First-principles data

With HSE06, we obtain for a v$_\text{Nb}^{×}$ center in NbVB (I4/mmm) (30-atom simulation cell, with respect to the elemental phases) (remark: doubtful: it includes the strain energy of another functional's geometry) a formation enthalpy of 6.6 eV. Calculations on a V$_\text{C}^{×}$ center (next to 4 Si) in WSi$_2$C$_3$ (P3m1) (24-atom simulation cell, with respect to the elemental phases) with r²SCAN yield a formation enthalpy of 2.3 eV. With MACE-MPA-0 (machine-learned potential), we obtain for a V$_\text{Rh}^{×}$ center (11-fold site) in TaRh$_2$ (P6$_3$/mmc) (36-site supercell, μ_Rh at the Rh-rich limit) a formation enthalpy of 1.4 eV. With r²SCAN+SOC, we obtain for a V$_\text{Ga}^{×}$ center in Pt$_2$CuGa (I4/mmm) (32-atom simulation cell, with respect to the elemental phases) a formation enthalpy of 2.5 eV. Calculations on a Zn$_\text{i}^{×}$ center in ZnInGaSe$_3$Te (P1) (35-atom simulation cell, with respect to the elemental phases) with r²SCAN+rVV10 yield a formation enthalpy of 2.0 eV. With PET-OMat-S (machine-learned potential), we obtain for a neutral Se-on-S antisite (site 2 of 5) in TiMo3S5Se3 (Cm) (24-atom cell, from the pure elements) (remark: doubtful: it includes the strain energy of another functional's geometry) a formation enthalpy of 0.3 eV. With r²SCAN, we obtain for a V$_\text{Ir}^{×}$ center in W$_2$IrRh (I4/mmm) (32-atom simulation cell, with respect to the elemental phases) a formation enthalpy of 4.1 eV. Calculations on a neutral Y vacancy in YOs3B2 (P6/mmm) (36-atom cell, from the pure elements) with BEEF-vdW (remark: doubtful: it includes the strain energy of another functional's geometry) yield a formation enthalpy of 4.3 eV. With r²SCAN+rVV10, we obtain for a V$_\text{Te}^{×}$ center (8-fold site) in CsMnTe$_2$ (P$\bar{1}$) (32-atom simulation cell, with respect to the elemental phases) (remark: doubtful: it includes the strain energy of another functional's geometry) a formation enthalpy of 1.0 eV. Calculations on a Zr$_\text{i}^{×}$ center in ZrSnS$_3$Se (Pmn2$_1$) (24-atom simulation cell, with respect to the elemental phases) with r²SCAN (remark: doubtful: it includes the strain energy of another functional's geometry) yield a formation enthalpy of -3.6 eV. With r²SCAN+D3(BJ), we obtain for a V$_\text{S}^{×}$ center (site 6 of 10) in NbW$_4$S$_{10}$ (Cm) (30-atom simulation cell, with respect to the elemental phases) a formation enthalpy of 3.4 eV. Calculations on an Au$_\text{Bi}^{×}$ center in MgAu$_5$Bi (P4/mmm) (28-atom simulation cell, with respect to the elemental phases) with PBEsol yield a formation enthalpy of 0.6 eV. With r²SCAN+rVV10, we obtain for a v$_\text{Rh}^{×}$ center in VRhSb (F$\bar{4}$3m) (24-atom simulation cell, with respect to the elemental phases) a formation enthalpy of 1.0 eV. Calculations on a neutral Ga vacancy (4-fold site) in La2Pd4Ga3Al (P-4m2) (30-atom cell, from the pure elements) with PET-OMAD-S (machine-learned potential) (remark: doubtful: it relaxed to a cell whose proportions differ from the given one's by over 8%) yield a formation enthalpy of 1.6 eV. Calculations on a neutral Na vacancy (site 1 of 2) in Na2SrSnCl6 (R3) (30-atom cell, from the pure elements) with PET-OMat-S (machine-learned potential) yield a formation enthalpy of 3.3 eV. With HSE06, we obtain for a neutral Al vacancy (site 2 of 2) in Sc2HfNiCu2Al3 (Cm) (27-atom cell, from the pure elements) (remark: doubtful: it includes the strain energy of another functional's geometry) a formation enthalpy of 2.9 eV. Calculations on a neutral Ni vacancy (site 2 of 3) in TaNi7 (P-6m2) (24-atom cell, Ta-rich) with SG4 (remark: doubtful: it includes the strain energy of another functional's geometry) yield a formation enthalpy of 1.6 eV. With r²SCAN, we obtain for a v$_\text{S}^{×}$ center (site 1 of 3) in a sheet of V$_2$Sn$_2$S$_3$Se$_5$ (36-atom simulation cell, with respect to the elemental phases) a formation enthalpy of -0.5 eV. With r²SCAN+D3(BJ), we obtain for a V$_\text{Sb}^{×}$ center (site 1 of 2) in Sb$_2$SnSe$_5$ (P1) (32-atom simulation cell, with respect to the elemental phases) a formation enthalpy of 1.5 eV. With r²SCAN+D3(BJ)-ATM, we obtain for neutral Arᵢ in Cu₂ZnGeS₂Se₂ (Fmm2) (40-atom cell, from the pure elements) (remark: doubtful: it includes the strain energy of another functional's geometry) a formation enthalpy of 3.7 eV. Calculations on a neutral Ti vacancy in Ti2RuRh (Fm-3m) (32-atom cell, from the pure elements) with PBEsol yield a formation enthalpy of 2.1 eV. Calculations on a V$_\text{Ti}^{×}$ center (site 1 of 2) in Ti$_6$CO$_2$ (Pnnm) (36-atom simulation cell, with respect to the elemental phases) with SevenNet-0 (machine-learned potential) yield a formation enthalpy of 2.0 eV. With PET-MAD-S 1.6 (machine-learned potential), we obtain for a v$_\text{C}^{×}$ center (site 2 of 4) in Hf$_6$VC$_7$ (C2/m) (42-atom simulation cell, with respect to the elemental phases) a formation enthalpy of 1.4 eV. Calculations on a V$_\text{Se}^{×}$ center (site 2 of 5) in ordered GaSe$_{0.625}$S$_{0.375}$ (P3m1) (48-atom simulation cell, with respect to the elemental phases) with optPBE-vdW (remark: doubtful: it includes the strain energy of another functional's geometry) yield a formation enthalpy of 2.2 eV. Calculations on a neutral Si-on-Mn antisite (next to 8 Mn and 4 Si) in Mn6GeSi (P4/mmm) (32-atom cell, from the pure elements) with PET-OMat-S (machine-learned potential) yield a formation enthalpy of -0.3 eV. Calculations on a V$_\text{Cl}^{×}$ center in Cs$_2$SrCdCl$_6$ (Fm$\bar{3}$m) (30-atom simulation cell, with respect to the elemental phases) with vdW-DF2 (remark: doubtful: it includes the strain energy of another functional's geometry) yield a formation enthalpy of 3.8 eV. With SOGGA, we obtain for a V$_\text{Rh}^{×}$ center (5-fold site) in SrRh$_2$Sn$_2$ (P4/nmm) (30-atom simulation cell, with respect to the elemental phases) (remark: doubtful: it includes the strain energy of another functional's geometry) a formation enthalpy of 1.1 eV. With PBEsol, we obtain for a B$_\text{i}^{×}$ center in Ni$_2$AlO$_4$ (I4$_1$/amd) (28-atom simulation cell, with respect to the elemental phases) a formation enthalpy of -1.1 eV. Calculations on a V$_\text{Te}^{×}$ center (site 1 of 5) in Pt$_5$S$_2$Se$_3$Te$_5$ (P3m1) (60-atom simulation cell, with respect to the elemental phases) with r²SCAN+SOC (remark: doubtful: it includes the strain energy of another functional's geometry) yield a formation enthalpy of 1.8 eV. With LDA, we obtain for a V$_\text{Se}^{×}$ center (next to 3 Mn) in LiZrMn$_2$Se$_6$ (P$\bar{3}$m1) (30-atom simulation cell, with respect to the elemental phases) (remark: doubtful: it includes the strain energy of another functional's geometry) a formation enthalpy of 1.9 eV. Calculations on a V$_\text{Se}^{×}$ center in a sheet of bismuth selenide bromide (36-atom simulation cell, with respect to the elemental phases) with mBEEF (remark: doubtful: it includes the strain energy of another functional's geometry) yield a formation enthalpy of 2.0 eV. Calculations on a V$_\text{Ge}^{×}$ center in CuCrGeS$_4$ (C2/m) (28-atom simulation cell, with respect to the elemental phases) with HSE06 (remark: doubtful: it includes the strain energy of another functional's geometry) yield a formation enthalpy of 5.0 eV.